[the Bethe-Salpeter equation (on r2SCAN's bands)] Li3ScGeO5 (P1), gap: G0W0: BSE binding energy of the lowest singlet exciton = 1.339 eV, splitting between the lowest singlet and the first non-dark singlet = 0.000 meV, exciton singlet–triplet splitting = 220.2 meV
[the Bethe-Salpeter equation (on r2SCAN's bands)] Ca(OH)F (P213), gap: G0W0: BSE binding energy of the lowest singlet exciton = 1.131 eV, first bright exciton energy above S_1 = 0.000 meV, splitting between the lowest singlet and the first non-dark singlet = 0.000 meV, total oscillator strength density of the lowest-lying bright exciton = 4.41 per nm³, oscillator strength f of the lowest-energy bright exciton, maximized over light polarization = 4.4 per nm³, exciton singlet–triplet splitting = 204.1 meV
[the Bethe-Salpeter equation (on r2SCAN's bands)] anticotunnite Li2S: BSE binding energy of the lowest singlet exciton = 0.481 eV, first bright exciton energy above S_1 = 243 meV, splitting between the lowest singlet and the first non-dark singlet = 243 meV, total oscillator strength density of the lowest-lying bright exciton = 10.74 per nm³, oscillator strength f of the lowest-energy bright exciton, maximized over light polarization = 32.2 per nm³, exciton singlet–triplet splitting = 143.5 meV
[the Bethe-Salpeter equation (on r2SCAN's bands)] BaClKSe (R3m, no. 160): BSE binding energy of the lowest singlet exciton = 0.577 eV, exciton singlet–triplet splitting = 48.4 meV
[the Bethe-Salpeter equation (on r2SCAN's bands)] Ba2F2O2 (C2/m, no. 12), gap: HSE06: BSE binding energy of the lowest singlet exciton = 1.299 eV, exciton singlet–triplet splitting = 991.8 meV
[the Bethe-Salpeter equation (on r2SCAN's bands)] FTl (P-43m, no. 215): BSE binding energy of the lowest singlet exciton = 0.256 eV, first bright exciton energy above S_1 = 4 meV, total oscillator strength density of the lowest-lying bright exciton = 1.62 per nm³, exciton singlet–triplet splitting = 70.2 meV
[the Bethe-Salpeter equation (on r2SCAN's bands)] MgNb2O6 (Pbcn), gap: G0W0: BSE binding energy of the lowest singlet exciton = 0.881 eV, first bright exciton energy above S_1 = 18 meV, splitting between the lowest singlet and the first non-dark singlet = 18 meV, total oscillator strength density of the lowest-lying bright exciton = 0.16 per nm³, oscillator strength f of the lowest-energy bright exciton, maximized over light polarization = 0.5 per nm³, exciton singlet–triplet splitting = 291.6 meV
[the Bethe-Salpeter equation (on r2SCAN's bands)] AlH6K2Na (Fm-3m, no. 225): BSE binding energy of the lowest singlet exciton = 0.628 eV, splitting between the lowest singlet and the first non-dark singlet = 488 meV
[the Bethe-Salpeter equation (on r2SCAN's bands)] CdClF (Pnma, no. 62): BSE binding energy of the lowest singlet exciton = 0.441 eV
[the Bethe-Salpeter equation (on r2SCAN's bands)] N2SiSr (I-42d, no. 122), gap: G0W0: BSE binding energy of the lowest singlet exciton = 0.460 eV, first bright exciton energy above S_1 = 0.000 meV, splitting between the lowest singlet and the first non-dark singlet = 0.000 meV, total oscillator strength density of the lowest-lying bright exciton = 0.95 per nm³, oscillator strength f of the lowest-energy bright exciton, maximized over light polarization = 1.4 per nm³, exciton singlet–triplet splitting = 77.4 meV
[the Bethe-Salpeter equation (on r2SCAN's bands)] Na4S4Ti (I-42m, no. 121): BSE binding energy of the lowest singlet exciton = 1.860 eV, first bright exciton energy above S_1 = 250 meV, total oscillator strength density of the lowest-lying bright exciton = 0.25 per nm³, oscillator strength f of the lowest-energy bright exciton, maximized over light polarization = 0.7 per nm³, exciton singlet–triplet splitting = 175.6 meV
[the Bethe-Salpeter equation (on r2SCAN's bands)] GeMgNa2S4 (I-4, no. 82): BSE binding energy of the lowest singlet exciton = 0.957 eV, first bright exciton energy above S_1 = 342 meV, total oscillator strength density of the lowest-lying bright exciton = 1.54 per nm³, oscillator strength f of the lowest-energy bright exciton, maximized over light polarization = 4.6 per nm³, exciton singlet–triplet splitting = 314.6 meV